According to DFT (PBE), silica (SiO2) [Cc, monoclinic] (remark: doubtful) has a hole conductivity effective mass (directional harmonic mean) of 2.551 m_0. According to GLLB-SC, NbTa3O10 [Pmm2, orthorhombic] ((001) biaxial strain, ε = +1.5%) has a hole conductivity effective mass (directional harmonic mean) of 2.162 m_0. According to GLLB-SC, SnGeSi2O8 [P1, triclinic] ((001) biaxial strain, ε = +1%) (remark: doubtful) has a hole conductivity effective mass (directional harmonic mean) of 3.271 m_0. At the DFT (PBE) level, ZnNaHBr2 [Pmmm, orthorhombic] (under an applied pressure of 15 GPa) shows a hole conductivity effective mass (directional harmonic mean) of 0.700 m_0. At the DFT-LDA level, Au4O3S3 [C2, monoclinic] (remark: doubtful: the gap is so narrow that the bands may be inverted) shows a hole conductivity effective mass (directional harmonic mean) of 2.529 m_0. According to r2SCAN+rVV10, TiSi3O8 [P3m1, trigonal] has a hole conductivity effective mass (directional harmonic mean) of 1.489 m_0. At the DFT (PBEsol) level, SnGeSiO6 [P2, monoclinic] (remark: doubtful) shows a hole conductivity effective mass (directional harmonic mean) of 2.644 m_0. According to DFT (PBE), pyrite-type ruthenium disulfide (under uniaxial strain of -3% in the [111] direction) (remark: doubtful) has a hole conductivity effective mass (directional harmonic mean) of 1.227 m_0. According to DFT (r2SCAN), Sr2H3I [P-3m1, trigonal] (under uniaxial strain of +1% in the [1-100] direction) has a hole conductivity effective mass (directional harmonic mean) of 0.375 m_0. At the DFT-LDA level, B3N2P [Cm] (+2.4% uniaxial strain along [010]) shows a hole conductivity effective mass (directional harmonic mean) of 0.556 m_0. According to DFT (r2SCAN), ZrHfCaSrO6 [F-43m, cubic] (under an applied pressure of 12 GPa) (remark: doubtful) has a hole conductivity effective mass (directional harmonic mean) of 1.217 m_0. According to DFT (PBE), ZrHfS4 [P2/m, monoclinic] ((100) biaxial strain, ε = +1%) has a hole conductivity effective mass (directional harmonic mean) of 0.655 m_0. According to WC, cubic cesium tin bromide [Pm-3m, cubic] (under uniaxial strain of +2% in the [110] direction, other dimensions fixed) has a hole conductivity effective mass (directional harmonic mean) of 0.071 m_0. At the DFT (r2SCAN) level, Pb2ZrTiO6 [P4mm] shows a hole conductivity effective mass (directional harmonic mean) of 0.539 m_0. At the optB88-vdW level, TiSiC2 [P3m1, trigonal] ((0001) biaxial strain, ε = +1.5%) shows a hole conductivity effective mass (directional harmonic mean) of 1.473 m_0. According to DFT (PBEsol), CuAgAl2Se4 [I-4] (-2% biaxial strain in the (001) plane) has a hole conductivity effective mass (directional harmonic mean) of 0.340 m_0, a strain energy Es of 4.006 meV/atom and a mean in-plane stress (negative in compression) of -1.413 GPa. According to DFT (PBEsol), Ga2ZnGeO6 [I4/m, tetragonal] has a hole conductivity effective mass (directional harmonic mean) of 0.827 m_0. According to optB88-vdW, Ga3InSe3S [P3m1, trigonal] ((0001) biaxial strain, ε = +1%) has a hole conductivity effective mass (directional harmonic mean) of 0.179 m_0. At the DFT-LDA level, InBi3S3Se3 [R3m, rhombohedral] shows a hole conductivity effective mass (directional harmonic mean) of 0.616 m_0. At the DFT (PBEsol) level, SnTiBa2O6 [P4/mmm, tetragonal] (under uniaxial strain of +2% in the [001] direction, other dimensions fixed) (remark: doubtful) shows a hole conductivity effective mass (directional harmonic mean) of 1.116 m_0. According to DFT (PBE), AuNaSe [Cmme, orthorhombic] has a hole conductivity effective mass (directional harmonic mean) of 0.999 m_0. According to DFT (PBEsol), Fe2Se3O9 [P63/m, hexagonal] (under uniaxial strain of -1.5% in the [0001] direction) (remark: not the ground state; doubtful) has a hole conductivity effective mass (directional harmonic mean) of 3.576 m_0. According to rev-vdW-DF2, In2ClI [Amm2, orthorhombic] (under uniaxial strain of -1.5% in the [010] direction) has a hole conductivity effective mass (directional harmonic mean) of 0.329 m_0, a strain energy Es of 0.321 meV/atom and a uniaxial tensile stress (negative in compression) of -0.185 GPa. At the DFT (PBEsol) level, Ti2AgNaRb2O6 [C2, monoclinic] (sheared by +6.75% between the [001] and [010] axes) (remark: doubtful) shows a hole conductivity effective mass (directional harmonic mean) of 3.827 m_0.